Simulation summary

NbSeTe (space group R3m), two-dimensional crystal, 3-layer slab by r2SCAN+D3(BJ) (remark: doubtful) => work function φ 5.44 eV
(010) Pd$_{3}$Pt$_{4}$ surface (space group Immm), 5.9 Å thick by DFT (LDA) => work function φ 5.70 eV
CaLa2Pt2PdSn3 (space group Amm2), (010) surface, 13.1 Å film by DFT (r2SCAN) => work function φ 2.67 eV
La3PSe2 (space group Immm), (001) surface, 19.2 Å film by DFT (LDA) => work function φ 2.83 eV